According to r²SCAN+rVV10, an isolated W atom adsorbed on Cu(111) covered by two pseudomorphic Zn overlayers (remark: this method missed its lab check on metal adatoms; the adatom is metastable, as it's lower once it enters or rearranges the surface; functionals disagree on its spin; the added element's arrangement is assumed) has an adsorption energy relative to the free atom (negative = bound) of -2.841 eV. At the DFT (r2SCAN) level, an O atom (bonded to 3 In and 1 Zn; 3.22 Å from the defect) at an O vacancy with one H 2.3 Å away (charge -1; as H on metal; the missing O was bonded to 1 In and 3 Zn; the metals nearest to the vacant site are In at 1.5 Å, Zn at 1.7 Å, Zn at 1.9 Å, Zn at 2.4 Å and Zn at 3.4 Å) in non-crystalline In-Zn oxide of metal composition In:Zn = 1:1 (remark: such values missed their lab check; a learned potential made the glass; it may ionize in a larger cell; metals trap two of the electrons, and in HSE06 such forms are almost never as stable as charge +1) shows a C_Q(¹⁷O) of 2.76 MHz and a η$_{Q}$ of 0.28. At the CCSD(T) with measured sublimation enthalpies and rev-vdW-DF2's formation energy of the solid level, the gas-to-solid reaction forming one ScSi(s) from ScI$_{3}$(g) and 5/4 Si$_{2}$H$_{6}$(g), with 3/2 SiI$_{2}$(g) and 15/4 H$_{2}$(g) as by-products shows an enthalpy change of the reaction at 298 K of 2.03 eV. At the r²SCAN+rVV10 level, the reaction SiCl2(g) + CH3* → CH2(SiHCl2)* (insertion in a surface bond) at a surface Si atom on 3C-SiC(001)-2×1, otherwise covered with H (a neighbouring Si bears H, 1.52 nm² cell) shows a r(Si-C), bond formed, in the product geometry of 1.84 Å and a r(Si-H), bond formed, in the product geometry of 1.48 Å. At the HSE06 on r²SCAN geometries level, an O atom (bonded to 3 In and 1 Zn; 2.86 Å from the defect) at an O vacancy (charge +2; the missing O was bonded to 2 In and 1 Zn; nearest metals Zn at 1.5 Å, In at 2.1 Å, Zn at 2.7 Å, In at 2.9 Å and Zn at 3.1 Å) in non-crystalline In-Zn oxide of metal composition In:Zn = 2:1 (remark: such values missed their lab check; a learned potential made the glass) shows a C_Q(¹⁷O) of 1.79 MHz. At the r²SCAN ΔSCF on r²SCAN+rVV10 geometries level, a C atom (bonded to 3 H and O; one of 4 alike) of intact adsorbed Hf(OMe)4 on NH/TiN(111) (1 ML, bulk-continuation N sites) (coverage 1.08 per nm²) (remark: not checked against measurements; an idealized termination) shows an initial-state part of the C 1s shift (relative to C bonded to 3 H and O in gaseous Hf(OMe)4, after adding the adsorbate-free surface's work function) of -1.95 eV. According to hybrid DFT (HSE06), Al on Si's site next to Ga on Si's site in alpha-quartz SiO2 [P3221] (charge -1, spin 1/2, about C1 symmetry, nucleus: Si with 4 O at 1.58 to 1.62 Å, 3.91 Å from the atom with the most spin) (remark: the isotropic part lacks core polarization) has a ²⁹Si Fermi contact term of 1.16 MHz and an A$_{dip}$(²⁹Si) (A∥ = A$_{iso}$ + 2A_dip) of -0.32 MHz. According to DD-r²SCAN, a vacancy–F defect pair (V$_{\mathrm{Ga}}$–F$_{\mathrm{i}}$) in wurtzite GaN [P6$_{3}$mc, no. 186] (net spin 1 μB at charge -1 and 0 μB at charge -2) has a generalized coordinate change ΔQ, charge states -1/-2 of 2.04 amu^½ Å and a largest atomic displacement between the -1 and -2 charge states of 0.25 Å. According to HSE06 on r²SCAN+rVV10 geometries, dysprosium-doped TiO$_{2}$ anatase with interstitial hydrogen (1 Dy in place of Ti and 1 H_int in 16 formula units) (lowest arrangement found, stress-free) (remark: the same calculation in r2SCAN+rVV10 missed its lab check; the rutile cell can't hold a distortion that may lower it; the frozen 4f shell biases this method; these methods wrongly put other TiO2 phases below rutile) has a ΔE vs. rutile of -83.0 meV per formula unit. According to LAK ΔSCF on r²SCAN geometries, an In atom (with a share of the trapped electrons; neighbours O at 2.08, 2.09 and 2.15 Å; nearest metal In at 2.66 Å; 3.97 Å from the defect) at interstitial H (charge -1; as a hydroxyl; nearest metals Zn at 2.4 Å, Zn at 2.5 Å, In at 2.9 Å, Zn at 3.0 Å and In at 3.1 Å) in non-crystalline In-Zn oxide of metal composition In:Zn = 1:2 (remark: not checked against measurements; a learned potential made the glass; it may ionize in a larger cell; metals trap two of the electrons, and in HSE06 such forms are almost never as stable as charge +1; includes a lasting rearrangement of the glass; without the cell's charged background, about 0.2 eV higher per unit of positive charge) has an In 3d binding energy relative to the average for indium in the defect-free film of -0.18 eV. At the binary-encounter-Bethe (BEB) theory on G0W0 levels//ωB97X-D3(BJ) level, gaseous LaH(OEt)2 (name: diethoxohydridolanthanum) (remark: not checked against measurements) shows a total electron-impact ionization cross section at 70 eV of 22.7 Å², a total electron-impact ionization cross section at 100 eV of 22.0 Å², a total electron-impact ionization cross section at 200 eV of 17.5 Å², a total electron-impact ionization cross section at 500 eV of 10.3 Å² and a total electron-impact ionization cross section at 1000 eV of 6.21 Å². At the PBE0-D3(BJ)//ωB97X-D3(BJ) level, the reactant complex of the gas-phase ligand exchange Co(acac)2 + BCl3 → Co(acac)Cl + BCl2OC(CH3)(CHC(CH3)(O)) (quartet; acac: acetylacetonate) (remark: not checked against measurements) shows a relative enthalpy ΔH at 298 K (isolated reactants taken as zero) of -22.7 kJ/mol. According to HSE06 on r²SCAN+rVV10 geometries, P42/nmc-phase Hf$_{0.5}$Zr$_{0.5}$O$_{2}$ whose cation sites are 3.12% Ba and whose O sites are 1.56% vacant, the vacancies compensating the dopant (clamped to the polar phase's (001) plane at 0% biaxial strain, in its own lowest orientation, one quasi-random Zr16Hf15BaO63 cell) (remark: not checked against measurements; the tetragonal cell is distorted, and is tetragonal only on average) has a highest occupied level relative to that of the polar Pca2_1 film, aligned at the anions of -0.02 eV and a conduction-band-minimum shift from the polar Pca21 film's value, anion-aligned of 0.16 eV. At the PBEsol ΔSCF on HSE06 geometries level, an O atom (bonded to 3 Al at 1.74 to 1.91 Å and 1 Zn at 2.05 Å; 2.4 Å from the defect's centre; 2.1 Å into the amorphous Al2O3 from the interface) at an O vacancy (charge 0; 0.1 Å into the amorphous Al2O3 from the interface) in a stack of amorphous Al2O3 on amorphous InGaZn4O7 (remark: atoms' shifts narrowly missed their lab check; one small model of the interface; includes a wider rearrangement of the stack) shows an E$_{B}$(O 1s, with defect) − E$_{B}$(O 1s, same atom without defect) of -0.42 eV, an initial-state component of the O 1s CLS vs. the same atom in the defect-free cell of -0.28 eV and a core-hole screening contribution to the O 1s shift with respect to the same atom in the absence of the defect of -0.14 eV. At the rev-vdW-DF2 level, the reaction Ir(MeCp)(chd)* → Ir(cyclo[CH2CHCHCHCHCH])(MeCp)* + H* on Ir(211) precovered with 5.5 H per nm² (1.82 nm² cell, chd: 1,3-cyclohexadiene) (remark: this method missed its lab check on clean surfaces' barriers; an adsorbate's ring lies on the surface, and has nearly left its metal) shows a forward activation barrier from the adsorbed reactant of 0.50 eV. At the r²SCAN+rVV10 level, the band of the umbrella of CH3 bonded to Si (3 modes per cell) at the reacting site after the step SiMe3(NMe2) → SiMe3* + NMe2* on pristine Ag(111) slab (1.2 nm² cell) (remark: such values missed their lab check in r2SCAN+rVV10; the product may have lower forms) shows an ω$_{harm}$ (lowest mode of the band) of 1243 cm^-1 and a harmonic vibrational frequency of the band's highest mode of 1258 cm^-1. At the DFT (r2SCAN) level, Ge (Fd-3m) with Be on 3.12% of the Ge sites (1.4×10²¹ cm⁻³) (periodic array of neutral dopants, at the undoped r2SCAN lattice, conduction band edge taken at L) (remark: the same calculation in HSE06 missed its lab check) shows a spin-orbit-induced change in the Drude effective mass of the dopant-free host with the same number of holes in rigid bands of 7 %. According to r²SCAN on r²SCAN+rVV10 geometries, a surface O atom (bonded to 3 Hf, and to Zn of the adsorbate; 1.9 Å below the adsorbate-free surface's top heavy atom) beside the adsorbed product of the step O-H* + ZnEt2 → O-ZnEt* + C2H6 on hydroxylated monoclinic HfO2(-111), with 2.3 terminal OH, 2.3 bridging OH and 2.3 H2O per nm² (coverage 0.76 per nm²) (remark: the product may have lower forms) has a Bader effective charge of oxygen in the ground state of -1.33 e and a final-state Bader charge of O, including the core-hole charge of -0.82 e. According to G0W0@ωB97X-D3(BJ)//ωB97X-D3(BJ), gaseous Cu(acac)(CNMe) (name: (acetylacetonato)(methyl isocyanide)copper) (remark: not checked against measurements) has a binding energy of the occupied level numbered 19 from the HOMO, degenerate sets counted once of 17.0 eV, a binding energy of the occupied level numbered 20 from the HOMO, degenerate sets counted once of 18.5 eV, a binding energy of the occupied level numbered 21 from the HOMO, degenerate sets counted once of 19.2 eV, a binding energy of the occupied level numbered 22 from the HOMO, degenerate sets counted once of 21.8 eV, a binding energy of the occupied level numbered 23 from the HOMO, degenerate sets counted once of 23.2 eV and a binding energy of the occupied level numbered 24 from the HOMO, degenerate sets counted once of 23.8 eV. According to DFT (r2SCAN), Zn diffusion via vacancies in cubic RuTi [Pm$\bar{3}$m, no. 221] (on Ti's site, paired with a vacancy of Ti) has a q$_{Bader}$(Zn) at the transition state of 0.17 e, a m_Zn at the TS of 0 Bohr magnetons, a relaxation volume at the saddle point of -2.6 Å3, a nearest zinc-ruthenium distance at the transition state of 2.68 Å and a nearest zinc-titanium distance at the transition state of 2.97 Å. According to ωB97M-V//r²SCAN+rVV10, the etch step *Ti + *OH + HF(g) + NH3(g) → *Ti-F + H2O(g) + NH3(g) (HF turning OH into H2O, with NH3 as the proton's relay, with its F going to Ti) on hydroxylated SrO-ended tetragonal SrTiO$_{3}$(001) slab, 3.3 nm⁻² OH bridging two Sr plus 3.3 nm⁻² lattice OH (1.21 nm² cell) (remark: not checked against measurements; a better way to the gas may need less; the surface is metastable, as it has a lower form) has an energy required to desorb both product molecules into the gas phase of 1.40 eV. At the r²SCAN+rVV10 level, 1L CdCl$_{2}$ on 1L HfSe$_{2}$ in parallel orientation with AbC BcA registry (sites lettered from the bottom, anions in capitals, strained to a common lattice) (remark: not checked against measurements) shows a VB edge position at Γ relative to E$_{vac}$ on the upper side of -5.929 eV, a layer-resolved VBM weight (layer 1, numbered bottom to top) of 100 %, a layer-resolved VBM weight (layer 2, numbered bottom to top) of 0.00 %, an energy of the conduction band bottom at M with the top-side vacuum level set to zero of -4.926 eV, a contribution of layer 1 from the bottom to the conduction band minimum of 100 % and a contribution of layer 2 from the bottom to the conduction band minimum of 0.00 %. At the HSE06-D3(BJ)//r²SCAN+rVV10 level, the etch reaction CaF2(s) + 2 C2H6(g) → Ca(C2H5)2(g) + 2 HF(g) of CaF$_{2}$ bulk [Fm-3m] (remark: only r2SCAN+rVV10 has a lab check's verdict) shows an overall ΔE per removed atom of 10.20 eV. According to ωB97M-V//r²SCAN+rVV10, the reaction Ge(HCOO)3* + HCOOH(g) → Ge(HCOO)4* + H* (on O) at a top Ge atom (originally bonded to 5 O) on clean rutile GeO$_{2}$(110) surface (1.43 nm² cell) (remark: not checked against measurements; a state may be metastable; sensitive to the slab's thickness) has a ΔE$_{rxn}$ for the ligand-uptake step of -0.44 eV. According to rev-vdW-DF2, Ru(CO) adsorbed on Ru/Si-terminated CsCl-type RuSi(110) precovered with 8.2 SiCl per nm² (0.97 nm² cell) (remark: the layer rearranges into a higher form than its reference, and a lower one may exist; the layer has a lower arrangement that the search missed; the search may have missed a lower arrangement of the layer; the layer is metastable) has a net charge of the adsorbed species by Bader analysis of -0.71 e, an adsorption-induced work function change of 0.41 eV and a largest harmonic frequency of the adsorbed species of 2022 cm^-1. According to rev-vdW-DF2, the reaction Al(N(CH3)2)2(CH3)* → Al(N(CH3)2)2* + CH3* on Al-terminated D023-ZrAl3(110) (remark: this method missed its lab check; no saddle was found on the path) has a proposed-path barrier height above the adsorbed initial state of 0.50 eV and an E$_{max}$ of the proposed path vs. gas-phase reactant of -2.31 eV. At the PBEsol on HSE06 geometries level, a B–N defect pair (BSi–NO) in sinoite (N$_{2}$OSi$_{2}$) (charge +1, spin 1/2, about C1 symmetry, nucleus: Si with 1 O at 1.60 Å and 3 N at 1.70 to 1.81 Å, 2.68 Å from the atom with the most spin) (remark: the isotropic part lacks core polarization) shows a ²⁹Si Fermi contact term of -46.3 MHz and an A$_{dip}$(²⁹Si) (A∥ = A$_{iso}$ + 2A_dip) of -5.02 MHz. At the r²SCAN+rVV10//rev-vdW-DF2 level, Al(CH$_{3}$)$_{2}$ adsorbed on the mixed aluminum/cobalt-terminated (110) face of CoAl already covered with 6.6 chlorine atoms per square nanometer (0.91 nm² cell) (remark: the same calculation in rev-vdW-DF2 missed its lab check on clean surfaces; an adsorbed state may be short-lived; the slab's lower magnetic state isn't used; it binds differently on the clean surface) shows a change in E$_{ads}$ with respect to the pristine surface (positive = less strongly bound) of 0.04 eV. At the r²SCAN+rVV10 level, Pca2₁ Hf$_{0.5}$Zr$_{0.5}$O$_{2}$ with 12.5% Ti on the cation sites ((111) film at 0% biaxial strain, one quasi-random Hf14Zr14Ti4O64 cell, uniform polarization reversal through the tetragonal structure) (remark: the tetragonal structure is distorted) shows a mean anion–cation relative displacement of 0.559 Å and a mean effective charge of an anion over its switching displacement of -1.97 e. At the DFT (r2SCAN) level, InSb (F-43m) with Te on 1.56% of the Sb sites (2.3×10²⁰ cm⁻³) (periodic array of neutral dopants, at the undoped r2SCAN+rVV10 lattice, no spin-orbit coupling) (remark: not checked against measurements; the sampled k-points may miss some valleys) shows a Fermi level relative to the conduction band minimum of the undoped host at the same electron concentration with a jellium background of 0.841 eV. At the RPBE//rev-vdW-DF2 level, single-atom C adsorbate on the Rh(100) facet (remark: the same calculation in rev-vdW-DF2 missed its lab check) shows a formation energy referenced to gas-phase CH$_{4}$ and H$_{2}$ of 1.02 eV. At the rev-vdW-DF2 level, the reaction TiCpCl3* → TiCpCl2* + Cl* on Al-terminated γ-TiAl(110) precovered with 5.8 C2H5 per nm² (1.37 nm² cell) (remark: the surface itself rearranges; the layer rearranges into a higher form than its reference, and a lower one may exist; may include a further rebuilding of the surface; a lower path, on which other bonds change too, may exist) shows a TS Ti···Cl distance (bond cleavage) of 4.64 Å, an imaginary frequency of the transition state (magnitude, rigid slab) of 49 cm^-1, a net Bader charge of the adsorbate at the transition state of -0.87 e and an E$_{ZPE}$(TS) − E$_{ZPE}$(IS) of -0.04 eV.